layered hexagonal (held flat) AlN with Ca on 16.7% of the cation sites and Zr on 16.7% of the cation sites, clamped to the wurtzite phase's (0001) plane at +3% biaxial strain, one quasi-random Al32Ca8Zr8N48 cell by DFT (PBEsol) (remark: the same calculation in HSE06 missed its lab check) => computed band gap E_g (counting any defect levels) 0.63 eV
polar orthorhombic (Pca21) Hf0.5Zr0.5O2 with La on 9.38% of the cation sites and V on 9.38% of the cation sites, stress-free, one quasi-random Hf13Zr13La3V3O64 cell by DFT (LDA) (remark: not checked against measurements) => computed band gap E_g (counting any defect levels) 1.89 eV
layered hexagonal (held flat) AlN with Ga on 16.7% of the cation sites and Gd on 16.7% of the cation sites, stress-free, one quasi-random Al32Ga8Gd8N48 cell by DFT (PBEsol) (remark: the same calculation in HSE06 missed its lab check; 4f levels left out) => computed band gap E_g (counting any defect levels) 1.79 eV
polar orthorhombic (Pca21) ZrO2 with Ce on 12.5% of the cation sites, coherent with the (111) plane of the polar phase at -2% biaxial strain, in its own most stable orientation, one SQS supercell (Zr28Ce4O64) by HSE06 on r2SCAN+rVV10 geometries (remark: not checked against measurements) => computed band gap E_g (counting any defect levels) 3.97 eV